Relaxed structures from a DFT study of H at the coincidence interface of Cu(111) with Al-terminated α-Al2O3(0001)

They can include metastable forms and reference structures, such as a clean host or a free molecule. Learned potentials proposed many of the starting structures, and made any amorphous part.

A periodic cell (Al32Cu94HO48), relaxed in r2SCAN with the first 29 atoms held:
175
Lattice="8.8491 2.1896 0 -6.3208 6.5688 0 0 0 25.072" pbc="T T T"
O 0.329 1.472 20.946
O -5.209 5.547 20.946
O 1.09 8.306 20.946
O -2.054 2.278 20.986
O 4.766 2.576 20.965
O 2.378 3.343 20.965
O -0.176 3.919 20.971
O -2.837 4.761 20.971
O 4.236 5.027 20.965
O 1.584 5.838 20.986
O -0.777 6.645 20.971
O -3.319 7.209 20.986
Al 1.89 1.812 21.514
Al 6.335 2.918 21.514
Al -1.263 5.108 21.515
Al 3.155 6.215 21.514
Cu -2.489 2.88 23.58
Cu 0.013 2.957 23.582
Cu -3.765 5.079 23.582
Cu 1.279 5.161 23.58
Cu -2.58 7.284 23.58
Cu -0.038 7.289 23.582
Cu 2.517 2.939 23.73
Cu 5.046 2.898 23.73
Cu 3.817 5.109 23.73
Cu 1.235 0.764 23.788
Cu 7.571 2.875 23.788
Cu 2.574 7.307 23.788
Cu -1.263 5.108 23.91
Cu -3.744 6.526 0.65
Cu 6.346 2.146 0.695
Cu -1.217 2.197 0.654
Cu 1.282 2.188 0.7
Cu 3.809 2.162 0.666
Cu -2.524 4.323 0.694
Cu 0.078 4.356 0.686
Cu 2.566 4.375 0.672
Cu 5.103 4.351 0.663
Cu 1.27 6.548 0.659
Cu -6.291 6.552 0.738
Cu -1.245 6.592 0.699
Cu 3.847 6.557 0.689
Cu 2.583 1.414 2.731
Cu -1.199 3.62 2.734
Cu 3.857 3.609 2.731
Cu 6.389 3.609 2.728
Cu -2.466 5.796 2.736
Cu 0.056 5.803 2.743
Cu 2.586 5.81 2.731
Cu 5.11 5.79 2.748
Cu 0.058 1.431 2.761
Cu 5.111 1.431 2.761
Cu 1.338 3.615 2.758
Cu -4.994 5.797 2.75
Cu 1.318 7.987 2.761
Cu 1.344 0.67 4.813
Cu -2.438 2.865 4.796
Cu 0.083 2.876 4.811
Cu 2.623 2.864 4.809
Cu 5.145 2.865 4.819
Cu 7.667 2.868 4.827
Cu -3.707 5.056 4.8
Cu -1.176 5.062 4.82
Cu 1.352 5.064 4.816
Cu 3.877 5.053 4.8
Cu -2.446 7.242 4.811
Cu 0.084 7.245 4.824
Cu 2.607 7.245 4.825
Cu 1.374 2.12 6.85
Cu -1.159 2.127 6.89
Cu 3.903 2.111 6.894
Cu 6.43 2.117 6.906
Cu -2.421 4.316 6.859
Cu 0.111 4.321 6.886
Cu 2.652 4.321 6.871
Cu 5.176 4.304 6.864
Cu -6.222 6.497 6.898
Cu -3.685 6.498 6.88
Cu -1.148 6.508 6.898
Cu 1.366 6.504 6.922
Cu 3.9 6.499 6.86
Cu 0.14 1.376 8.927
Cu -1.158 3.582 8.934
Cu 1.429 3.577 8.883
Cu 3.944 3.556 8.924
Cu -4.931 5.748 8.928
Cu 5.192 5.731 8.887
Cu -2.371 5.763 8.937
Cu 2.648 1.359 8.959
Cu 5.192 1.366 8.992
Cu 6.462 3.55 8.987
Cu 0.135 5.74 9.01
Cu 2.666 5.776 8.971
Cu 1.392 7.955 9.015
Cu 0.223 2.887 10.853
Cu -3.605 4.935 10.863
Cu 1.391 0.624 11.048
Cu 2.673 2.819 10.951
Cu 3.97 5.031 10.97
Cu -2.405 2.808 11.056
Cu 5.197 2.775 11.064
Cu 7.776 2.857 11.115
Cu -1.09 4.983 11.12
Cu 1.458 5.012 11.085
Cu -2.373 7.178 11.105
Cu 0.16 7.196 11.08
Cu 2.698 7.246 11.086
Cu -0.813 2.512 12.854
Cu 3.791 3.634 12.867
Cu -3.772 6.042 12.852
Al 0.002 0.106 13.508
Al 1.214 4.378 13.636
Al 5.66 5.491 13.623
H 1.478 6.804 13.577
Al -1.818 7.667 13.65
O 2.066 7.264 14.2
O 3.376 2.26 14.334
O 0.751 2.856 14.305
O -1.638 3.623 14.348
O -4.241 4.486 14.308
O 2.784 4.718 14.325
O -4.81 6.904 14.35
O -1.064 1.172 14.37
O 5.186 3.987 14.354
O 0.21 5.579 14.354
O -2.386 6.176 14.356
O -0.308 8.007 14.367
Al 1.888 1.834 15.276
Al 6.31 2.921 15.294
Al -1.263 5.112 15.284
Al 3.173 6.189 15.289
Al -0.641 2.555 15.629
Al 3.787 3.643 15.624
Al -3.796 5.845 15.615
Al 0.565 6.94 15.634
O 2.866 0.81 16.539
O 0.516 1.494 16.542
O 7.303 1.892 16.536
O 2.278 3.195 16.528
O -0.293 4.089 16.543
O 6.706 4.28 16.549
O -2.653 4.768 16.538
O 4.131 5.184 16.539
O 1.773 5.882 16.512
O 3.53 7.569 16.502
O 4.936 2.585 16.557
O -0.897 6.466 16.561
Al 8.843 2.194 17.447
Al 1.256 4.389 17.45
Al 4.407 1.1 17.467
Al 5.683 5.475 17.459
Al 1.887 1.829 17.897
Al 6.312 2.921 17.906
Al -1.275 5.11 17.906
Al 3.155 6.207 17.9
O -4.937 6.892 18.748
O -0.981 1.039 18.755
O 3.44 2.132 18.765
O 0.848 3.022 18.755
O -1.782 3.613 18.766
O 5.274 4.115 18.767
O -4.14 4.325 18.751
O 2.643 4.708 18.755
O 0.286 5.417 18.76
O -2.312 6.303 18.769
O 2.113 7.394 18.75
O -0.516 7.989 18.76
Al -0.636 2.555 19.8
Al 3.79 3.65 19.809
Al -3.793 5.842 19.801
Al 0.632 6.931 19.8
Al 0 0 20.021
Al 4.431 1.1 20.04
Al 1.264 4.37 20.035
Al 5.68 5.477 20.039

A periodic cell (Al32Cu95HO48), relaxed in r2SCAN with the first 29 atoms held:
176
Lattice="8.8491 2.1896 0 -6.3208 6.5688 0 0 0 25.072" pbc="T T T"
O 0.329 1.472 20.946
O -5.209 5.547 20.946
O 1.09 8.306 20.946
O -2.054 2.278 20.986
O 4.766 2.576 20.965
O 2.378 3.343 20.965
O -0.176 3.919 20.971
O -2.837 4.761 20.971
O 4.236 5.027 20.965
O 1.584 5.838 20.986
O -0.777 6.645 20.971
O -3.319 7.209 20.986
Al 1.89 1.812 21.514
Al 6.335 2.918 21.514
Al -1.263 5.108 21.515
Al 3.155 6.215 21.514
Cu -2.489 2.88 23.58
Cu 0.013 2.957 23.582
Cu -3.765 5.079 23.582
Cu 1.279 5.161 23.58
Cu -2.58 7.284 23.58
Cu -0.038 7.289 23.582
Cu 2.517 2.939 23.73
Cu 5.046 2.898 23.73
Cu 3.817 5.109 23.73
Cu 1.235 0.764 23.788
Cu 7.571 2.875 23.788
Cu 2.574 7.307 23.788
Cu -1.263 5.108 23.91
Cu -1.254 2.214 0.643
Cu -3.78 6.543 0.644
Cu 1.232 6.566 0.643
Cu 1.244 2.206 0.684
Cu 3.772 2.182 0.658
Cu 6.311 2.165 0.684
Cu 8.846 2.188 0.727
Cu -2.563 4.34 0.68
Cu 0.043 4.37 0.682
Cu 2.527 4.395 0.657
Cu 5.065 4.366 0.659
Cu -1.286 6.612 0.682
Cu 3.812 6.574 0.685
Cu 2.512 1.448 2.712
Cu -0.011 1.461 2.738
Cu 5.038 1.465 2.736
Cu -1.272 3.65 2.716
Cu 1.266 3.647 2.736
Cu 3.782 3.644 2.715
Cu 6.319 3.643 2.712
Cu -5.061 5.832 2.739
Cu -2.537 5.828 2.716
Cu -0.016 5.835 2.715
Cu 2.516 5.843 2.712
Cu 5.041 5.823 2.737
Cu 1.249 8.021 2.737
Cu 1.247 0.724 4.793
Cu -2.541 2.911 4.782
Cu -0.02 2.918 4.78
Cu 2.511 2.914 4.783
Cu 5.037 2.917 4.784
Cu 7.568 2.917 4.794
Cu -3.809 5.105 4.788
Cu -1.281 5.105 4.782
Cu 1.248 5.112 4.78
Cu 3.774 5.101 4.783
Cu -2.552 7.29 4.78
Cu -0.018 7.291 4.781
Cu 2.508 7.295 4.795
Cu 1.235 2.183 6.839
Cu 3.752 2.184 6.84
Cu 6.297 2.181 6.836
Cu -2.552 4.378 6.833
Cu -0.025 4.372 6.83
Cu 2.511 4.386 6.841
Cu 5.04 4.361 6.844
Cu -1.284 6.563 6.835
Cu 3.765 6.563 6.841
Cu -1.288 2.185 6.864
Cu 8.821 2.185 6.859
Cu -3.821 6.569 6.863
Cu 1.239 6.563 6.868
Cu -0.018 1.44 8.922
Cu 4.997 1.461 8.86
Cu 3.76 3.646 8.891
Cu 6.312 3.624 8.937
Cu -1.319 3.658 8.903
Cu 1.257 3.661 8.858
Cu -5.104 5.829 8.908
Cu -0.035 5.793 8.904
Cu 5.04 5.803 8.86
Cu -2.542 5.856 8.892
Cu 1.235 8.033 8.916
Cu 2.473 1.456 8.954
Cu 2.505 5.848 8.955
Cu 0.011 2.965 10.82
Cu -3.817 5.023 10.812
Cu -0.124 7.305 10.819
Cu 5.029 2.874 10.935
Cu 3.821 5.104 10.949
Cu 2.505 2.942 10.972
Cu -1.352 5.121 11.03
Cu 1.212 0.685 11.079
Cu -2.551 2.889 11.068
Cu 7.581 2.887 11.078
Cu 1.227 5.174 11.055
Cu -2.588 7.309 11.072
Cu 2.498 7.314 11.075
H 1.208 3.76 11.938
Cu -0.908 2.383 12.837
Cu -3.786 6.056 12.841
Cu 0.818 6.883 12.847
Cu 3.872 3.635 12.851
Al 4.447 1.101 13.641
Al -3.178 3.302 13.647
Al -6.311 6.566 13.637
Al 1.26 4.345 13.732
O 3.374 2.273 14.345
O 0.755 2.831 14.338
O -1.616 3.612 14.345
O -4.23 4.492 14.309
O 2.831 4.709 14.328
O 0.202 5.555 14.341
O -0.319 7.992 14.313
O -1.055 1.149 14.387
O 5.21 3.979 14.367
O -2.375 6.167 14.352
O -4.776 6.905 14.372
O 2.056 7.257 14.374
Al 1.9 1.83 15.301
Al 6.317 2.906 15.304
Al -1.266 5.106 15.294
Al 3.18 6.202 15.293
Al -0.629 2.546 15.633
Al 3.801 3.647 15.633
Al -3.788 5.842 15.629
Al 0.637 6.932 15.631
O 2.883 0.805 16.549
O 4.947 2.573 16.546
O 2.293 3.19 16.542
O -0.278 4.087 16.541
O -2.638 4.766 16.542
O 4.15 5.182 16.542
O 1.791 5.856 16.54
O -0.867 6.468 16.544
O 3.561 7.561 16.547
O 0.526 1.485 16.556
O 7.301 1.891 16.553
O 6.717 4.276 16.554
Al -3.155 3.282 17.464
Al 1.267 4.378 17.465
Al -6.318 6.565 17.458
Al -1.894 7.66 17.465
Al 1.898 1.823 17.909
Al 6.323 2.918 17.911
Al -1.261 5.108 17.907
Al 3.165 6.201 17.905
O -0.974 1.037 18.761
O 3.452 2.13 18.767
O 0.855 3.018 18.76
O -1.774 3.611 18.767
O 5.28 4.11 18.768
O -4.13 4.319 18.759
O 2.651 4.704 18.766
O 0.292 5.413 18.766
O -2.302 6.299 18.767
O -4.93 6.892 18.761
O 2.119 7.39 18.758
O -0.51 7.986 18.762
Al -0.634 2.554 19.802
Al 3.793 3.648 19.811
Al -3.789 5.84 19.802
Al 0.635 6.93 19.802
Al 4.433 1.099 20.04
Al 1.267 4.37 20.04
Al 5.682 5.476 20.04
Al -6.319 6.568 20.025

A periodic cell (Al32Cu95HO48), relaxed in r2SCAN with the first 29 atoms held:
176
Lattice="8.8491 2.1896 0 -6.3208 6.5688 0 0 0 25.072" pbc="T T T"
O 0.329 1.472 20.946
O -5.209 5.547 20.946
O 1.09 8.306 20.946
O -2.054 2.278 20.986
O 4.766 2.576 20.965
O 2.378 3.343 20.965
O -0.176 3.919 20.971
O -2.837 4.761 20.971
O 4.236 5.027 20.965
O 1.584 5.838 20.986
O -0.777 6.645 20.971
O -3.319 7.209 20.986
Al 1.89 1.812 21.514
Al 6.335 2.918 21.514
Al -1.263 5.108 21.515
Al 3.155 6.215 21.514
Cu -2.489 2.88 23.58
Cu 0.013 2.957 23.582
Cu -3.765 5.079 23.582
Cu 1.279 5.161 23.58
Cu -2.58 7.284 23.58
Cu -0.038 7.289 23.582
Cu 2.517 2.939 23.73
Cu 5.046 2.898 23.73
Cu 3.817 5.109 23.73
Cu 1.235 0.764 23.788
Cu 7.571 2.875 23.788
Cu 2.574 7.307 23.788
Cu -1.263 5.108 23.91
Cu -1.262 2.218 0.644
Cu -3.787 6.547 0.647
Cu 1.225 6.571 0.644
Cu 1.236 2.211 0.686
Cu 3.766 2.186 0.66
Cu 6.303 2.169 0.686
Cu 8.84 2.193 0.728
Cu -2.568 4.345 0.681
Cu 0.037 4.375 0.686
Cu 2.52 4.398 0.657
Cu 5.059 4.37 0.66
Cu -1.293 6.615 0.683
Cu 3.805 6.577 0.688
Cu -0.024 1.469 2.742
Cu 2.5 1.455 2.713
Cu 5.026 1.471 2.741
Cu -1.283 3.657 2.719
Cu 1.256 3.654 2.741
Cu 3.77 3.653 2.717
Cu 6.307 3.651 2.715
Cu -5.075 5.838 2.742
Cu -2.55 5.835 2.72
Cu -0.029 5.843 2.721
Cu 2.502 5.85 2.714
Cu 5.029 5.83 2.739
Cu 1.236 8.028 2.74
Cu 1.229 0.735 4.799
Cu -2.56 2.923 4.786
Cu -0.037 2.929 4.785
Cu 2.496 2.924 4.787
Cu 5.021 2.926 4.787
Cu 7.549 2.928 4.801
Cu -3.827 5.116 4.788
Cu -1.301 5.115 4.789
Cu 1.228 5.123 4.786
Cu 3.756 5.113 4.787
Cu -2.571 7.3 4.785
Cu -0.035 7.301 4.79
Cu 2.489 7.304 4.799
Cu 1.211 2.2 6.846
Cu 3.733 2.195 6.845
Cu -2.582 4.393 6.842
Cu -0.049 4.387 6.841
Cu 2.486 4.397 6.846
Cu 5.015 4.372 6.845
Cu -1.311 6.577 6.845
Cu 3.742 6.579 6.845
Cu -1.311 2.199 6.867
Cu 6.273 2.192 6.851
Cu 8.798 2.197 6.863
Cu -3.844 6.575 6.869
Cu 1.215 6.577 6.877
Cu -0.048 1.457 8.925
Cu 2.445 1.47 8.932
Cu 4.964 1.481 8.884
Cu 6.286 3.644 8.944
Cu -1.357 3.68 8.9
Cu 1.231 3.683 8.876
Cu 3.728 3.651 8.899
Cu -5.13 5.848 8.925
Cu -0.06 5.817 8.915
Cu 5.003 5.806 8.862
Cu -2.566 5.872 8.917
Cu 2.477 5.868 8.946
Cu 1.206 8.046 8.934
Cu -0.027 3.022 10.81
Cu -3.848 5.004 10.81
Cu -0.166 7.321 10.848
Cu 5.007 2.913 10.95
Cu 2.432 2.979 11.008
Cu 3.75 5.114 10.951
Cu 1.152 0.71 11.122
Cu -2.578 2.902 11.088
Cu 7.549 2.914 11.078
Cu -1.356 5.131 11.08
Cu 1.21 5.149 11.063
Cu -2.613 7.318 11.089
Cu 2.457 7.339 11.071
H 2.409 1.512 11.867
Cu -0.835 2.417 12.842
Cu 0.814 6.821 12.849
Cu 3.822 3.688 12.863
Cu -3.773 6.005 12.854
Al 1.266 4.351 13.64
Al -6.311 6.559 13.641
Al -3.167 3.295 13.65
Al -1.856 7.663 13.658
O 3.382 2.265 14.34
O 0.766 2.84 14.301
O -4.225 4.478 14.318
O 2.815 4.698 14.348
O -0.303 7.986 14.317
O -1.054 1.153 14.373
O -1.613 3.608 14.354
O 5.208 3.969 14.354
O 0.217 5.537 14.354
O -2.369 6.159 14.352
O -4.776 6.896 14.376
O 2.061 7.247 14.368
Al 1.901 1.831 15.288
Al 6.322 2.905 15.3
Al -1.256 5.101 15.297
Al 3.179 6.194 15.296
Al -0.627 2.548 15.627
Al 3.799 3.642 15.632
Al -3.787 5.839 15.633
Al 0.643 6.925 15.632
O 2.885 0.804 16.547
O 0.527 1.485 16.545
O 7.306 1.89 16.549
O 4.95 2.57 16.543
O 2.292 3.185 16.539
O -0.276 4.082 16.545
O 6.718 4.274 16.549
O -2.634 4.765 16.545
O 4.152 5.177 16.543
O 1.795 5.856 16.549
O -0.864 6.466 16.544
O 3.563 7.557 16.549
Al -3.154 3.28 17.463
Al 1.269 4.376 17.463
Al -6.315 6.566 17.455
Al -1.892 7.658 17.464
Al 1.901 1.823 17.903
Al 6.325 2.916 17.908
Al -1.26 5.106 17.908
Al 3.165 6.2 17.907
O -0.972 1.037 18.758
O 3.453 2.129 18.766
O 0.857 3.015 18.759
O -1.773 3.609 18.768
O 5.282 4.109 18.767
O -4.129 4.318 18.76
O 2.652 4.702 18.767
O 0.292 5.411 18.767
O -2.301 6.299 18.767
O -4.929 6.893 18.758
O 2.12 7.391 18.759
O -0.509 7.985 18.761
Al -0.633 2.553 19.801
Al 3.794 3.648 19.81
Al -3.789 5.84 19.801
Al 0.636 6.929 19.801
Al 4.433 1.099 20.039
Al 1.267 4.369 20.039
Al 5.682 5.476 20.039
Al -6.319 6.568 20.024

A periodic cell (Al32Cu95HO48), relaxed in r2SCAN with the first 29 atoms held:
176
Lattice="8.8491 2.1896 0 -6.3208 6.5688 0 0 0 25.072" pbc="T T T"
O 0.329 1.472 20.946
O -5.209 5.547 20.946
O 1.09 8.306 20.946
O -2.054 2.278 20.986
O 4.766 2.576 20.965
O 2.378 3.343 20.965
O -0.176 3.919 20.971
O -2.837 4.761 20.971
O 4.236 5.027 20.965
O 1.584 5.838 20.986
O -0.777 6.645 20.971
O -3.319 7.209 20.986
Al 1.89 1.812 21.514
Al 6.335 2.918 21.514
Al -1.263 5.108 21.515
Al 3.155 6.215 21.514
Cu -2.489 2.88 23.58
Cu 0.013 2.957 23.582
Cu -3.765 5.079 23.582
Cu 1.279 5.161 23.58
Cu -2.58 7.284 23.58
Cu -0.038 7.289 23.582
Cu 2.517 2.939 23.73
Cu 5.046 2.898 23.73
Cu 3.817 5.109 23.73
Cu 1.235 0.764 23.788
Cu 7.571 2.875 23.788
Cu 2.574 7.307 23.788
Cu -1.263 5.108 23.91
Cu -1.239 2.22 0.643
Cu -3.765 6.549 0.644
Cu 1.247 6.572 0.647
Cu 0.011 0.004 0.727
Cu 1.258 2.212 0.685
Cu 3.787 2.188 0.66
Cu 6.324 2.171 0.686
Cu -2.547 4.346 0.686
Cu 0.059 4.377 0.68
Cu 2.544 4.399 0.66
Cu 5.082 4.373 0.657
Cu -1.27 6.618 0.68
Cu 3.828 6.579 0.685
Cu 0.019 1.472 2.739
Cu 2.54 1.459 2.714
Cu 5.067 1.474 2.737
Cu -1.24 3.66 2.719
Cu 1.295 3.658 2.737
Cu 3.812 3.657 2.717
Cu 6.349 3.654 2.713
Cu -5.032 5.842 2.738
Cu -2.507 5.84 2.718
Cu 0.011 5.846 2.717
Cu 5.07 5.833 2.741
Cu 2.544 5.853 2.715
Cu 1.278 8.032 2.739
Cu 1.29 0.738 4.797
Cu -2.497 2.926 4.782
Cu 0.025 2.93 4.787
Cu 2.556 2.932 4.786
Cu 5.082 2.931 4.785
Cu 7.612 2.933 4.796
Cu -3.766 5.122 4.786
Cu -1.241 5.12 4.787
Cu 1.288 5.126 4.783
Cu 3.816 5.118 4.789
Cu -2.51 7.307 4.781
Cu 0.025 7.306 4.783
Cu 2.552 7.31 4.798
Cu 1.298 2.204 6.846
Cu 3.809 2.204 6.844
Cu 6.357 2.2 6.838
Cu -2.502 4.395 6.838
Cu 0.027 4.39 6.835
Cu 2.562 4.41 6.847
Cu 5.095 4.379 6.843
Cu -1.23 6.586 6.834
Cu 3.825 6.587 6.846
Cu 0.031 0.016 6.864
Cu -1.233 2.207 6.869
Cu -3.762 6.585 6.867
Cu 1.299 6.584 6.866
Cu 0.049 1.474 8.916
Cu 5.064 1.493 8.864
Cu 6.377 3.647 8.94
Cu -1.258 3.686 8.911
Cu 1.318 3.69 8.867
Cu 3.82 3.67 8.887
Cu 0.041 5.827 8.892
Cu 5.098 5.815 8.868
Cu -5.029 5.855 8.918
Cu -2.46 5.873 8.899
Cu 1.314 8.06 8.925
Cu 2.553 1.466 8.964
Cu 2.578 5.881 8.958
Cu 0.099 3.004 10.831
Cu -3.724 5.032 10.807
Cu -0.012 7.358 10.806
Cu 5.079 2.952 10.937
Cu 2.545 2.959 10.952
Cu 3.869 5.131 10.985
Cu 1.276 0.743 11.074
Cu -2.473 2.922 11.071
Cu 7.654 2.937 11.069
Cu -1.203 5.118 11.057
Cu 1.344 5.132 11.056
Cu -2.543 7.321 11.106
Cu 2.582 7.354 11.107
H -1.201 6.823 11.962
Cu -0.812 2.446 12.847
Cu -3.898 6.018 12.844
Cu 0.879 6.782 12.834
Cu 3.799 3.631 12.858
Al 1.259 4.345 13.643
Al 5.666 5.479 13.64
Al 2.516 8.753 13.64
Al -1.88 7.646 13.701
O 3.361 2.262 14.345
O 0.753 2.839 14.309
O 5.192 3.965 14.347
O -4.243 4.475 14.31
O 2.805 4.694 14.35
O 0.204 5.535 14.346
O -2.4 6.14 14.349
O -0.317 7.987 14.317
O -1.07 1.159 14.369
O -1.631 3.605 14.352
O -4.798 6.9 14.385
O 2.05 7.254 14.384
Al 1.883 1.831 15.298
Al 6.308 2.904 15.296
Al -1.269 5.099 15.293
Al 3.167 6.192 15.298
Al -0.642 2.547 15.63
Al 3.788 3.646 15.633
Al -3.797 5.834 15.633
Al 0.631 6.926 15.627
O 2.876 0.803 16.547
O 0.515 1.486 16.549
O 7.295 1.891 16.549
O 4.938 2.57 16.542
O 2.283 3.184 16.542
O -0.286 4.081 16.543
O 6.705 4.272 16.549
O -2.644 4.763 16.546
O 4.144 5.177 16.544
O 1.784 5.856 16.549
O -0.876 6.465 16.539
O 3.555 7.556 16.551
Al 1.26 4.376 17.463
Al 5.687 5.469 17.465
Al -1.9 7.657 17.464
Al 2.525 8.753 17.456
Al 1.894 1.822 17.908
Al 6.319 2.915 17.907
Al -1.267 5.105 17.906
Al 3.159 6.2 17.908
O -0.978 1.036 18.759
O 3.448 2.128 18.767
O 0.852 3.016 18.76
O -1.778 3.608 18.767
O 5.278 4.108 18.767
O -4.134 4.317 18.761
O 2.648 4.702 18.767
O 0.287 5.411 18.766
O -2.305 6.298 18.767
O -4.934 6.891 18.758
O 2.115 7.39 18.759
O -0.514 7.984 18.759
Al -0.635 2.553 19.801
Al 3.792 3.648 19.811
Al -3.791 5.839 19.801
Al 0.633 6.929 19.801
Al 4.432 1.099 20.04
Al 1.266 4.369 20.039
Al 5.681 5.476 20.04
Al -6.32 6.568 20.024

A periodic cell (Al32Cu95HO48), relaxed in r2SCAN with the first 29 atoms held:
176
Lattice="8.8491 2.1896 0 -6.3208 6.5688 0 0 0 25.072" pbc="T T T"
O 0.329 1.472 20.946
O -5.209 5.547 20.946
O 1.09 8.306 20.946
O -2.054 2.278 20.986
O 4.766 2.576 20.965
O 2.378 3.343 20.965
O -0.176 3.919 20.971
O -2.837 4.761 20.971
O 4.236 5.027 20.965
O 1.584 5.838 20.986
O -0.777 6.645 20.971
O -3.319 7.209 20.986
Al 1.89 1.812 21.514
Al 6.335 2.918 21.514
Al -1.263 5.108 21.515
Al 3.155 6.215 21.514
Cu -2.489 2.88 23.58
Cu 0.013 2.957 23.582
Cu -3.765 5.079 23.582
Cu 1.279 5.161 23.58
Cu -2.58 7.284 23.58
Cu -0.038 7.289 23.582
Cu 2.517 2.939 23.73
Cu 5.046 2.898 23.73
Cu 3.817 5.109 23.73
Cu 1.235 0.764 23.788
Cu 7.571 2.875 23.788
Cu 2.574 7.307 23.788
Cu -1.263 5.108 23.91
Cu -1.254 2.209 0.645
Cu -3.781 6.538 0.645
Cu 1.232 6.563 0.645
Cu 1.244 2.203 0.686
Cu 3.773 2.178 0.659
Cu 6.31 2.16 0.685
Cu -2.562 4.337 0.681
Cu 0.043 4.366 0.684
Cu 2.527 4.391 0.657
Cu 5.067 4.362 0.659
Cu -1.284 6.607 0.685
Cu 3.812 6.568 0.686
Cu 2.526 8.753 0.729
Cu 2.513 1.439 2.713
Cu -0.01 1.453 2.74
Cu 5.039 1.456 2.742
Cu -1.271 3.641 2.718
Cu 1.267 3.638 2.74
Cu 3.783 3.637 2.716
Cu 6.32 3.634 2.713
Cu -5.061 5.822 2.742
Cu -2.537 5.82 2.719
Cu -0.015 5.827 2.722
Cu 2.516 5.833 2.714
Cu 5.042 5.814 2.738
Cu 1.249 8.012 2.74
Cu 1.248 0.711 4.796
Cu -2.541 2.899 4.783
Cu -0.019 2.905 4.785
Cu 2.515 2.9 4.786
Cu 5.039 2.904 4.787
Cu 7.568 2.906 4.799
Cu -3.805 5.09 4.789
Cu -1.282 5.092 4.788
Cu 1.249 5.099 4.786
Cu 3.776 5.09 4.787
Cu -2.552 7.276 4.785
Cu -0.016 7.279 4.79
Cu 2.508 7.28 4.796
Cu 1.237 2.167 6.842
Cu 3.758 2.163 6.844
Cu 6.298 2.165 6.847
Cu 5.04 4.343 6.849
Cu -2.551 4.357 6.846
Cu -0.025 4.356 6.837
Cu 2.515 4.368 6.844
Cu -1.287 6.546 6.843
Cu 3.769 6.55 6.844
Cu -1.291 2.171 6.867
Cu -3.82 6.543 6.867
Cu 1.239 6.544 6.875
Cu 2.502 8.732 6.857
Cu -0.026 1.417 8.904
Cu 2.481 1.427 8.937
Cu 4.998 1.441 8.877
Cu -1.312 3.632 8.923
Cu 1.261 3.647 8.862
Cu 3.762 3.614 8.901
Cu -5.103 5.814 8.928
Cu -2.537 5.827 8.908
Cu -0.034 5.776 8.912
Cu 2.507 5.829 8.943
Cu 5.034 5.779 8.866
Cu 1.238 8.008 8.927
Cu 6.311 3.604 8.951
Cu 0.033 2.955 10.832
Cu -3.813 4.99 10.825
Cu -0.124 7.278 10.832
Cu 3.787 5.079 10.946
Cu 2.503 2.926 10.991
Cu 5.011 2.851 10.965
Cu 1.219 0.652 11.107
Cu -2.565 2.865 11.063
Cu 7.558 2.859 11.081
Cu -1.306 5.06 11.076
Cu 1.246 5.132 11.063
Cu -2.566 7.251 11.061
Cu 2.497 7.301 11.077
H 1.221 2.192 11.783
Cu -0.915 2.406 12.834
Cu 0.824 6.819 12.848
Cu 3.819 3.668 12.866
Cu -3.765 6.029 12.853
Al 4.45 1.103 13.639
Al -3.178 3.303 13.648
Al 2.536 8.747 13.637
Al 1.262 4.359 13.667
O 3.374 2.273 14.341
O 0.758 2.852 14.319
O -4.231 4.49 14.314
O 2.817 4.706 14.35
O -0.314 7.991 14.307
O -1.056 1.155 14.368
O -1.624 3.616 14.357
O 5.204 3.977 14.356
O 0.21 5.547 14.359
O -2.372 6.17 14.356
O -4.777 6.908 14.364
O 2.056 7.252 14.373
Al 1.895 1.839 15.289
Al 6.317 2.908 15.295
Al -1.263 5.109 15.3
Al 3.177 6.201 15.299
Al -0.629 2.555 15.625
Al 3.797 3.648 15.635
Al -3.789 5.846 15.631
Al 0.637 6.93 15.631
O 2.881 0.81 16.546
O 0.523 1.488 16.545
O 7.302 1.894 16.546
O 4.947 2.574 16.542
O 2.291 3.19 16.543
O -0.281 4.087 16.547
O 6.716 4.277 16.547
O -2.639 4.771 16.546
O 4.15 5.183 16.544
O 1.792 5.861 16.549
O -0.868 6.471 16.547
O 3.561 7.564 16.547
Al 0.003 0 17.455
Al -3.154 3.283 17.463
Al 1.266 4.38 17.464
Al -1.895 7.662 17.464
Al 1.898 1.825 17.904
Al 6.322 2.919 17.906
Al -1.262 5.109 17.909
Al 3.164 6.203 17.908
O -0.974 1.039 18.758
O 3.452 2.131 18.766
O 0.855 3.018 18.76
O -1.775 3.611 18.768
O 5.281 4.111 18.766
O -4.131 4.32 18.761
O 2.651 4.705 18.767
O 0.291 5.413 18.768
O -2.303 6.301 18.768
O -4.931 6.894 18.758
O 2.118 7.393 18.758
O -0.51 7.987 18.76
Al -0.634 2.554 19.801
Al 3.794 3.648 19.81
Al -3.79 5.841 19.801
Al 0.635 6.931 19.801
Al 0.001 0 20.024
Al 4.433 1.1 20.039
Al 1.267 4.37 20.04
Al 5.682 5.476 20.039
